First-principles data

formula & symmetry & system & measured & method & remark & result \\
\hline
As2SeS2 & - & sheet & - & DFT-PBE & - & theoretical smallest direct gap 2.199 eV \\
ordered RuGe$_{0.75}$Si$_{0.25}$ & R3 & - & - & HSE06@PBE & doubtful: the k-points may have missed a band edge, or a crossing of bands & theoretical band gap 0.4 eV \\
VPtS$_{4}$ & P2/m & - & - & LDA (VWN) & - & total magnetic moment per atom 0.2 μB per atom \\
HfZrNi$_{2}$Si$_{4}$ & Pm & -3% biaxial strain in the (001) plane & - & DFT (LDA) & - & distance from Ni to its farthest first-shell neighbor 2.589 Å; relative change in the (001) interplanar spacing 3.564 % \\
Ga$_{2}$AlBN$_{4}$ & Cm & at 6 GPa & - & vdW-DF-cx & - & orientationally averaged effective hole mass (harmonic average) 1.086 m_e \\
Sb$_{2}$S$_{3}$ & R$\bar{3}$m & -1% biaxial strain in the (0001) plane & - & PBE+D3(BJ) & doubtful: the gap is so narrow that the bands may be inverted & effective mass of electrons 0.18 m_e \\
HfN & Fm$\bar{3}$m & on the lattice of InN & unstrained HfN (B1, Fm-3m): Debye temperature 421 K (calorimetric, computed per mole of metal atoms, not per mole of all atoms, low-temperature specific heat) & DFT-PBEsol & - & Θ$_{D}$ (elastic) 449.6 K \\
rosiaite-type CaSb$_{2}$O$_{6}$ & - & +2.25% uniaxial strain along [1-100], other dimensions held & - & WC & - & theoretical smallest direct gap 2.928 eV \\
YGaAl6N8 & C2/m & - & - & DFT-PBEsol & - & atomic volume 9 Å³/atom \\
zinc-blende Sn$_{0.5}$Ge$_{0.5}$ & - & - & - & GFN1-xTB (tight binding) & - & atomic volume 28 Å³/atom \\
GeZrTi2O8 & Cmm2 & - & - & DFT-r2SCAN & doubtful: it includes the strain energy of another functional's geometry & formation energy per atom -3.0 eV atom⁻¹ \\
hcp Cu & - & - & - & DFT (LDA) & - & lowest Γ-point phonon frequency excluding acoustic modes (imaginary reported as negative) 115.8 cm-1 \\